Calculated properties

With r2SCAN+rVV10, we obtain for the reaction Si3H8(g) + H* → Si2H5* + SiH4(g) (exchange with a surface group; the molecule's Si atom gives one of its own H atoms to the leaving group, and takes the surface's) at a surface Si atom on H-terminated Si(110) (1.25 nm² surface cell) a Si-Si bond length of the newly formed bond in the product of 2.36 Å and a Si-H internuclear distance across the new bond in the optimized product structure of 1.49 Å.